Calculated properties

Hg6As2Br2Cl in P-1 by r2SCAN+rVV10 → volume 27 Å³ per atom
HfGa4Al in P21/m by r2SCAN → unscreened plasma energy of free electrons 4.56 eV, least unscreened plasma energy over polarisations 3.87 eV, lowest plasmon 14.84 eV, plasmonic quality −ε1/ε2 at 633 nm 0.13, sunlight absorbed by an opaque piece 31 %, daylight through a 10 nm film 9 %
Ca5Au4Bi in P4/mmm by r2SCAN → elastic constant (C11) 73.8 GPa, elastic constant (C12) 42.6 GPa, elastic constant (C13) 39.4 GPa, elastic constant (C33) 78.2 GPa, elastic constant (C44) 23.3 GPa, elastic constant (C66) 16.4 GPa
Sc4Ni2PtCu in R-3m by r2SCAN → formation energy -0.6 eV per atom
Pr2ZnMnO6 in C2/m by r2SCAN+U → mean Bader charge (Pr) 2.22 e, mean Bader charge (Zn) 1.39 e, mean Bader charge (Mn) 1.98 e, mean Bader charge (O) -1.30 e
AgAu6Sn in Amm2 by r2SCAN → mean interband ε2 from 800 to 2500 nm 41
NaPtO(SO4) in C2/c by r2SCAN → electron effective mass 0.36 electron masses
C18H10N4 in C2/c by r2SCAN+rVV10 shifted to the HSE06 gap → refractive index at long wavelengths 1.81, electronic permittivity 3.28, refractive index at 589 nm 1.87, birefringence at long wavelengths 0.391, birefringence at 589 nm 0.468, Abbe number 18